Simulation summary

Crystal & Space group & System & Functional & Remark & Result \\
\hline
Ca3 O6 Te1 & P2_1/c, monoclinic & As at the O position (site 2 of 3), sublattice concentration 1/24 & DFT (PBEsol) & - & total magnetic moment per cell 1 Bohr magnetons; largest local magnetic moment (spin contribution) 0.378 Bohr magnetons \\
BaPbI & - & neutral Pb vacancy in a sheet, 24-atom cell & DFT (r2SCAN) & doubtful & total magnetic moment per cell 0.500 Bohr magnetons; largest local magnetic moment (spin contribution) 0.019 Bohr magnetons \\
C2 Cr1 O6 Rb1 & R-3, rhombohedral & B at the C position, sublattice concentration 1/8 & DFT (r2SCAN) & - & total magnetic moment per cell 11 Bohr magnetons; largest local magnetic moment (spin contribution) 2.593 Bohr magnetons \\
Ba2 Fe1 Nb1 O6 & Fm-3m, cubic & Cl at the O position, sublattice concentration 1/24 & DFT (r2SCAN) & not the ground state & total magnetic moment per cell 19 Bohr magnetons; largest local magnetic moment (spin contribution) 3.964 Bohr magnetons \\
2H-CuAlO2 & P63/mmc & Zr substituting for Cu, 1 in 8 & LDA+SOC & - & total magnetic moment per cell 1.006 Bohr magnetons; largest local magnetic moment (spin contribution) 0.331 Bohr magnetons; maximum absolute local orbital moment 0.035 Bohr magnetons \\
Mn1 Te6 Ti2 & - & neutral vacancy on the Te sublattice (next to 1 Mn and 2 Ti) in a sheet, supercell of 27 atoms & DFT (PBEsol) & doubtful & total magnetic moment per cell 7.78 Bohr magnetons \\
Fe1 Nb1 O4 & C2/m, monoclinic & - & DFT (r2SCAN) & - & total magnetic moment per cell 30 Bohr magnetons; largest local magnetic moment (spin contribution) 4.139 Bohr magnetons \\
O4 S1 Te1 & Cc, monoclinic & neutral Li interstitial defect, supercell of 24 atoms & TASK & - & total magnetic moment per cell 1 Bohr magnetons; largest local magnetic moment (spin contribution) 0.509 Bohr magnetons \\